Computed values

1. *RuF5 → *RuF4 + *F on CH3*-precovered Ru(0001), 5.9 CH3* nm⁻², lateral cell area: 1.02 nm²: rev-vdW-DF2 (remark: this method missed its lab check on clean surfaces' barriers) activation barrier from the adsorbed reactant 0.71 eV, energy of the transition state relative to the gas-phase reactant -3.62 eV, energy of the transition state less that on the clean surface, both relative to the gas 0.52 eV
2. *NH3 → *NH2 + *H on PF3*-precovered Ir(111), 2.9 PF3* nm⁻², lateral cell area: 1.03 nm²: optB88-vdW//rev-vdW-DF2 (remark: the same calculation in rev-vdW-DF2 missed its lab check on clean surfaces' barriers) activation barrier from the adsorbed reactant 1.37 eV, reverse activation barrier from the separately adsorbed products 0.94 eV, energy of the transition state less that on the clean surface, both relative to the gas -0.02 eV
3. reaction MoCp(CO)2(NO)* → MoCp(CO)2* + NO* on Mo(321) precovered with 10.8 O per nm², lateral cell area: 1.67 nm²: rev-vdW-DF2 (remark: this method missed its lab check on clean surfaces' barriers) activation barrier from the adsorbed reactant 0.72 eV, energy of the transition state relative to the gas-phase reactant -2.40 eV
4. reaction Rh(C2H4)2(acac)* → Rh(C2H4)2* + acac* on Rh(111) precovered with 1.3 acac per nm², 1.57 nm² cell, acac: acetylacetonate: optB88-vdW//rev-vdW-DF2 (remark: the same calculation in rev-vdW-DF2 missed its lab check on clean surfaces' barriers) activation barrier from the adsorbed reactant 0.55 eV, energy of the transition state less that on the clean surface, both relative to the gas 0.17 eV
5. dissociation of adsorbed SiH2I2 into SiH2I* and I* on Si-terminated MoSi2(112) (tetragonal phase) bearing 1.8 C6H6 per nm², lateral cell area: 1.65 nm²: RPBE//rev-vdW-DF2 (remark: the reactant is unbound in this method, so this means little) activation barrier from the adsorbed reactant 0.23 eV
6. CHCN(ads) → CH(ads) + CN(ads) on NiAl(100) with Al termination: RPBE//rev-vdW-DF2 activation barrier from the adsorbed reactant 1.77 eV
7. reaction Al(Me-amd)I* → AlI* + Me-amd* on Al/Cu-terminated θ-CuAl2(101), Me-amd: N,N'-dimethylacetamidinate: rev-vdW-DF2 (remark: this method missed its lab check) activation barrier from the adsorbed reactant 0.77 eV
8. reaction Ru(Me-amd)(CO)2* → Ru(Me-amd)(CO)* + CO* on Al/Ru-terminated RuAl(110), Me-amd: N,N'-dimethylacetamidinate: RPBE//rev-vdW-DF2 (remark: an earlier saddle may be higher) activation barrier from the adsorbed reactant 0.51 eV